DFT results

When Cu in place of one Mo atom 0.1 Å below the Mo/Si-terminated tetragonal MoSi2(110) surface is calculated with rev-vdW-DF2, the height h of Cu above the top atoms of the bare surface is -0.30 Å, the displacement Δr of Cu from its nominal lattice site is 0.20 Å, the d_min(Cu–Si) is 2.43 Å, the Bader effective charge of Cu is -0.18 e and the largest atomic displacement in the host lattice is 0.09 Å. When one Cu atom replacing one Sc atom 4.8 Å under the Sc-terminated (010) face of ScSi (axes c < a < b, Cu relaxes off the site) is calculated with rev-vdW-DF2 (remark: run without spin, though it may be magnetic), the height h of Cu above the top atoms of the bare surface is -4.43 Å, the displacement Δr of Cu from its nominal lattice site is 0.82 Å, the d_min(Cu–Si) is 2.42 Å, the d_min(Cu–Sc) is 2.94 Å, the Bader effective charge of Cu is -0.23 e and the largest atomic displacement in the host lattice is 0.11 Å. When a single Cu-for-Rh substitution in the uppermost atomic plane of Rh(110) is calculated with rev-vdW-DF2, the height h of Cu above the top atoms of the bare surface is 0.00 Å, the displacement Δr of Cu from its nominal lattice site is 0.00 Å, the d_min(Cu–Rh) is 2.61 Å, the Bader effective charge of Cu is 0.15 e and the largest atomic displacement in the host lattice is 0.02 Å.